Simulation summary

Re substituting for Mo at the Σ5 (310)[001] symmetric tilt grain boundary in bcc Mo, coverage of 1 Re per 0.31 nm² of grain boundary, loaded in tension perpendicular to the boundary at 0 K without Poisson contraction, 52-site bicrystal supercell with a smallest lateral dimension of 5.2 Å and boundaries separated by 13 Å, strain referenced to the pristine bicrystal's length
functional: DFT (r2SCAN)
remark: not fully relaxed
radius of the largest void, to the nearest nucleus (at 15% strain): 2.9 Å
largest lateral slip between neighbouring atoms (at 15% strain): 2.1 Å

interstitial O at the Σ5 (210)[001] symmetric tilt grain boundary in fcc Cu, coverage of 1 O per 0.14 nm² of grain boundary, loaded in tension perpendicular to the boundary at 0 K without Poisson contraction, 30-site bicrystal supercell with a smallest lateral dimension of 3.6 Å and boundaries separated by 12 Å, strain referenced to the pristine bicrystal's length
functional: DFT (r2SCAN)
remark: not fully relaxed
radius of the largest void, to the nearest nucleus (at 15% strain): 2.3 Å
largest lateral slip between neighbouring atoms (at 15% strain): 2.6 Å